DFT results

[rev-vdW-DF2] VOF₂ (space group Imm2, #44), free-standing 2D crystal, number of layers: 3: net magnetic moment μ = 0.25 μB per atom
[HSE06] Au₂Ag₂SnBi (space group I4mm, #107), (100) face, d_slab = 8.3 Å: electron work function = 4.22 eV
[HSE06] Fe₄IrAl₅ (space group P4/mmm, #123) (remark: doubtful: the run may have ended in a false, metastable or unconverged electronic or spin state): density of states N(E) averaged over approximately EF ± 0.2 eV = 0.245 states/eV per atom, spin polarization near the Fermi level = -21.52 %, maximum site-projected spin moment = 2.489 μB
[BEEF-vdW] Ni₄BC (space group I422, #97): density of states N(E) averaged over approximately EF ± 0.4 eV = 0.618 states/eV per atom, mixing energy relative to Ni₂B and Ni₂C in the I4/mcm structure = 2.064 meV per atom
[HSE12s] Pb2CdSSe2 (space group Imm2), (010) surface, 8.9 Å film: calculated band gap = 1.37 eV
[PBEsol] Ga₂NAs (space group R3m, #160), neutral Vac_As defect, supercell size: 28 atoms, reference: pure elements: E_f = 0.08 eV
[r2SCAN] CoNiMn₂ (space group P4/mmm, #123): net magnetic moment μ = 2.27 μB per atom
[r²SCAN+SOC] Zn₇Al (space group Fm3̄m, #225): density of states N(E) averaged over approximately EF ± 0.4 eV = 0.294 states/eV per atom
[PBEsol+DMFT] ScTiCu₄Al₂ (space group I4₁/amd, #141): highest long-lived on-site d-electron moment in the paramagnetic (PM) phase = 0.124 μB, largest unscreened (instantaneous) d-shell local moment = 1.648 μB, quasiparticle mass enhancement 1/Z = 1.064
[PET-OMat-S (machine-learned potential)] MnBiS₂ (space group C2/m, #12): Hill-averaged shear modulus GH = 17.71 GPa, E_VRH = 48.85 GPa, isotropic Poisson ratio (VRH) = 0.379, longitudinal acoustic velocity (polycrystalline average) = 3.742 km/s, transverse acoustic velocity vT in polycrystalline form = 1.650 km/s, Debye temperature from elastic constants = 201.2 K
[LDA] AlGaSbAs (space group Cmmm, #65) (remark: doubtful: it includes the strain energy of another functional's geometry): mixing energy relative to Al₂SbAs and Ga₂SbAs in the Cmmm structure = 10.38 meV per atom
[r2SCAN] Sc₆Sn₂O, (0001)-oriented film, roughly 10 angstroms thick, using the ordered phase's crystallographic axes, outermost scandium atoms replaced by yttrium: electron work function = 3.38 eV
[PBEsol] Ca2YCu9 (space group C2/m), neutral Cu vacancy (site 2 of 3), 36-atom cell, from the pure elements: E_f = 1.12 eV
[LDA] Ba₄IrS₆ (space group R3̄c, #167) (remark: doubtful: it includes the strain energy of another functional's geometry): formation enthalpy = -1.86 eV/atom
[rev-vdW-DF2] Bi₅SbTe₂S₇ (space group Cm, #8): formation enthalpy = -0.40 eV/atom
[r2SCAN] inverse spinel Fe₃O₄, C_O defect, 1 of 16 replaced: energy of substitution = 5.29 eV
[r2SCAN] LaAu (space group Pnma, #62), (001) face, d_slab = 5.9 Å: mean nearest-neighbour distance = 2.963 Å, z_max − z_min of the slab's atomic positions = 4.791 Å, smallest interatomic separation = 2.941 Å
[AM05] Mn₂Ga₂AlIn (space group Amm2, #38): density of states N(E) averaged over approximately EF ± 0.4 eV = 0.602 states/eV per atom, spin polarization near the Fermi level = -7.56 %, maximum site-projected spin moment = 1.552 μB
[HSE06] YIrSi (space group Pnma, #62), (010) face, d_slab = 4.2 Å: calculated band gap = 0.00 eV; vs experiment: bulk YIrSi (Pnma): band gap = 0 eV (a metal, no gap)
[HSE06] In₆Al₃GaP₁₀ (space group Pm, #6) (remark: doubtful: it includes the strain energy of another functional's geometry): mixing energy relative to In₃Al₂P₅ and In₃Ga₂P₅ in the R3m structure = 0.166 meV per atom
[r2SCAN] Ti4Pt3 (space group R-3), Hf substituting for Ti (site 2 of 3), 1 in 16: density of states N(E) averaged over approximately EF ± 0.4 eV = 0.980 states/eV per atom
[PBEsol+D3] SnSi₇C₈ (space group C2, #5), Ge_C defect (site 1 of 4), 1 of 24 replaced: calculated largest energy gap near the Fermi level = 0.810 eV, calculated gap between the highest occupied and lowest unoccupied levels = 0.810 eV
[HSE06] LiZn₂GaSe₄ (space group I4̄2m, #121), Ti_Ga defect, 1 of 4 replaced: energy of substitution = -0.78 eV
[r2SCAN] SnGeO₄ (space group C2/m, #12), (001) face, d_slab = 14.8 Å: E_surf = 0.64 J/m^2